Calculated properties

1. baddeleyite-type hafnium(IV) oxide, Ba_Hf–Li_i complex, charge -1: DFT (r2SCAN) Bader charge of Hf (one atom 4.5 Å from the defect's centre) 2.62 e, Bader charge of O (one atom 4.5 Å from the defect's centre) -1.35 e